DFT results

compound, space group, system, functional, remark, E_form [eV]
ordered TiTa2.5Nb0.5, No. 139, "Ta_Nb^×, pure-element reservoirs, 32-atom supercell", MACE-MPA-0 (machine-learned potential), -, 0.01
Sr2AuGe3, No. 69, "V_Au^×, pure-element reservoirs, 24-atom supercell", optB88-vdW, doubtful: it includes the strain energy of another functional's geometry, 1.06